DFT results

Task: estimate the rev-vdW-DF2 result for AlBNP (P3m1).
Answer: volume 12.2 A^3/atom

Task: estimate the PBE+D3 result for Zn$_{2}$SSe (P3m1).
Answer: volume 21.0 A^3/atom